{"formula": "PdLaCaSi3", "sg": "Fmmm, orthorhombic", "xc": "r2SCAN meta-GGA", "n(La 5d) per atom summed over filled states": 2.2, "La 5d-band center vs. EF (occupied states) [eV]": -2.55, "n(La 4f) per atom summed over filled states": 0.2, "La 4f-band center vs. EF (occupied states) [eV]": -1.82, "n(Pd 4d) per atom summed over filled states": 9.4, "Pd 4d-band center vs. EF (occupied states) [eV]": -3.54}
{"formula": "VMnS4", "sg": "C2/m, monoclinic", "xc": "r²SCAN+rVV10", "saturation magnetisation μ_0M_s [T]": 0.44, "spin polarization P at the Fermi energy [%]": 90}
{"formula": "YMg5Pt6", "sg": "P2/m", "xc": "r2SCAN meta-GGA", "single-crystal elastic constant C11 [GPa]": 213, "single-crystal elastic constant C12 [GPa]": 101, "single-crystal elastic constant C13 [GPa]": 77.2, "single-crystal elastic constant C22 [GPa]": 201, "single-crystal elastic constant C23 [GPa]": 89.9, "single-crystal elastic constant C33 [GPa]": 227}
{"formula": "Al5InSr3Ba2", "sg": "P-6m2, hexagonal", "xc": "r2SCAN meta-GGA", "mean Bader effective charge QB of Ba [e]": 1.04, "mean Bader effective charge QB of Sr [e]": 1.24, "mean Bader effective charge QB of In [e]": -2.12, "mean Bader effective charge QB of Al [e]": -0.74}
{"formula": "Sn5Nb6", "sg": "Immm, orthorhombic", "xc": "r2SCAN meta-GGA", "formation energy [eV per atom]": -0.2}
{"formula": "KNaRuBr6", "sg": "P312", "xc": "r²SCAN+rVV10", "E above hull [meV per atom]": 65, "cohesive energy (E_coh) [eV per atom]": 2.95, "D_calc [g/cm3]": 3.68}
{"formula": "Ni6SnGe", "sg": "P4/mmm", "xc": "r2SCAN meta-GGA", "D(EF) with spin-orbit interaction [per eV per atom]": 0.51}
{"formula": "KFeF4 (potassium tetrafluoroferrate(III))", "sg": "Pnma, orthorhombic", "xc": "r²SCAN+U", "electron DOS effective mass [mₑ]": 42, "CB effective density of states at 300 K [per cm³]": 6.8e+21, "separation between the lowest conduction band and the next one of the same spin [eV]": 0.00, "hole effective mass mh* [mₑ]": 5.4, "density of states effective mass of holes [mₑ]": 7.1, "effective density of states in the valence band at 300 K [per cm³]": 4.8e+20}
{"formula": "HgRa2O2Br2", "sg": "C2/m, monoclinic", "xc": "r²SCAN+SOC", "valence-band spin-splitting energy [meV]": 0.00, "valence-band spin-splitting coefficient α [eV Å]": 0.00, "conduction-electron spin splitting [meV]": 0.00, "linear spin-splitting coefficient of the conduction band [eV Å]": 0.00}
{"formula": "AuTa5", "sg": "Cmmm, orthorhombic", "xc": "r2SCAN meta-GGA", "smallest tantalum–tantalum separation d_min [Å]": 2.79, "dNN(Ta–Au) [Å]": 2.86}
{"formula": "LiNpBe2H8", "sg": "P-3m1", "xc": "r²SCAN shifted to the HSE06 gap", "static index of refraction (electronic only)": 1.97, "ε_inf": 3.88, "real refractive index (589 nm)": 2.08, "zero-frequency electronic birefringence Δn(0)": 0.085, "birefringence value (Δn) at λ = 589 nm": 0.157, "lowest photon energy with direct absorption coefficient α_dir ≥ 1 μm⁻¹ [eV]": 2.56}
{"formula": "NiLa2Ba2Te2O12", "sg": "R-3, rhombohedral", "xc": "r²SCAN+U", "single-crystal elastic constant C15 [GPa]": -0.9}
{"formula": "MnCoSm2O6", "sg": "P21/c, monoclinic", "xc": "r²SCAN+U", "n(O 2p) per atom summed over filled states": 5.0, "occupied O 2p band center relative to the valence band maximum [eV]": -2.94}
{"formula": "Ag3SO4F", "sg": "P-43m, cubic", "xc": "r2SCAN meta-GGA", "Pugh's ratio B/G": 10.1, "longitudinal wave velocity [km/s]": 3.78, "shear sound velocity [km/s]": 1.12, "vm [km/s]": 1.28, "T_Debye [K]": 158, "minimum lattice thermal conductivity [W/m-K]": 0.58}
{"formula": "KYbS2O8", "sg": "P-1, triclinic", "xc": "r2SCAN meta-GGA", "electron effective mass me* at 11° from a [mₑ]": 21}
{"formula": "Ag2Sr2Ba", "sg": "P21/m, monoclinic", "xc": "r2SCAN meta-GGA", "mean atomic volume [Å^3/atom]": 39}